First-principles data

We ran ωB97M-V/SMD//B3LYP-D4 on the aqueous cleavage of the Ge-Ge bond of Ge(GeH3)F2-GeH3 (a cluster model of germanium) by HF (3 further explicit waters, etchant at 1 mol/L, direct path with no adduct) (remark: this method missed its lab check; ωB97M-V's barriers for Ge and SiGe are far above those from measured etch rates) and found that its Gibbs free energy barrier at 25 °C (largest rise from the reactants or any preceding minimum) is 145.6 kJ/mol, its log10 of the per-bond transition state theory rate in s⁻¹ at 25 °C in 1 M etchant is -12.7 and its log10 of the bimolecular Eyring rate constant per bond (L mol⁻¹ s⁻¹, 25 °C, dilute limit) is -12.7.